First-principles data

[ωB97M-V//ωB97X-D3(BJ)] gaseous MoCl5(NHMe), name: pentachloro(methylamido)molybdenum: Mo 4d character of the excess-electron orbital in the relaxed anion = 64 %, Cl 3p character of the excess-electron orbital in the relaxed anion = 30 %, r_rms of the extra electron's orbital in the relaxed anion = 1.7 Å